GGA-PBEsol run on O6Sc2SrTi in P-3m1, no. 164 finished: elastic constant C33 = 250.6 GPa, elastic constant C44 = 41.22 GPa, Poisson's ratio (Hill average) = 0.376, longitudinal speed of sound in a polycrystal = 7.000 km/s, transverse speed of sound in a polycrystal = 3.116 km/s, elastic Debye temperature = 447.7 K
rMGGAC run on HfO8SiSn2 in I-4m2, no. 119 finished: mean electron effective mass = 0.35 m_e
PET-OMat-S (machine-learned potential) run on As2In7P2Sb3 in R3m, no. 160, +1.2% uniaxial strain along [0001] finished: lowest optical phonon at the zone centre (negative if imaginary) = 19.98 cm⁻¹
r2SCAN+D3(BJ)-ATM run on InSeO3F in P21/m finished: volume = 14.9 Å³/atom